We ran the study of doping limits (r2SCAN, against HSE06's band edges) on triclinic Al17O21N3 in P1, No. 1 and found that its CBM energy minus n-type Fermi-level pinning energy is 1.50 eV and its p-type doping limit relative to the valence band maximum is 3.19 eV.